Simulation summary

## HfTiZnGa (I-4m2), (100) surface, 8.2 Å film
r²SCAN results
electronic density of states near the Fermi level (within about 0.2 eV): 1.002 states/eV per atom

## (1 0 0) Ba2CuN2 surface (I4/mmm), film 8.0 angstroms in thickness
r2SCAN+SOC results
electronic density of states near the Fermi level (within about 0.2 eV): 0.793 states/eV per atom